Calculated properties

La2Hf2O5Se2 in I4/mmm, (101) surface plane, 8.0 Å thick layer by HISS+SOC -> theoretical direct gap Eg,dir 3.155 eV
MgLa2GeO6 in R-3, Au substituting for Mg, 1 in 7 by DFT (r2SCAN) -> lattice parameter along the a axis 5.576 angstrom, length of lattice vector c 13.34 angstrom, mean dopant-site bond length (CN = 6) 2.237 angstrom, volume change per atom 2.078 %
Cd2ZnSe3 in Imm2, (010) surface plane, 18.9 Å thick layer by HSE12 -> ionisation energy 6.35 eV
Au6Ag2Zn3 in C2/m, (001) surface, 10.3 Å film by rVV10+SOC -> E_vac − EF 4.80 eV
Cs2NiPo2 in Immm by DFT (r2SCAN) -> lattice parameter along the a axis 4.010 angstrom, length of lattice vector b 8.632 angstrom, length of lattice vector c 11.58 angstrom, D_calc 6.150 g/cc, avg. NN distance rNN 3.148 angstrom, minimum atomic pair distance r_min 2.649 angstrom
Sc2IrO6 in P42/mnm, (001) surface plane, 14.0 Å thick layer by HSEsol+SOC -> E_vac − EF 4.39 eV
MoAlSb in I4mm by DFT (PBEsol) -> electronic DOS in a window of about ±0.2 eV centered on the Fermi energy 0.122 states/eV per atom, G_VRH 123.4 GPa, VRH Young's modulus 293.2 GPa, elastic constant C11 283.3 GPa, elastic constant C12 96.07 GPa, elastic constant C13 84.84 GPa
Hf4TiN5 in I4/m, (100) surface, 14.1 Å film by DFT (PBEsol) -> γ_surf 2.17 J m-2
MoIrSi in Pnma, Ga substituting for Si, 1 in 8 by OFR2 (remark: doubtful: it includes the strain energy of another functional's geometry) -> energy of substitution 1.29 eV
InGa2AlP2As2 in Fmm2 by hybrid DFT (HSE06) -> theoretical E_gap 1.83 eV
Hf2NbTe6 in C2/m, ultrathin sheet, 1L by r²SCAN+D3(BJ) -> electronic DOS in a window of about ±0.2 eV centered on the Fermi energy 0.465 states/eV per atom
CaInBr3, (010)-oriented film, roughly 14 angstroms thick by TASK -> ionisation energy 5.96 eV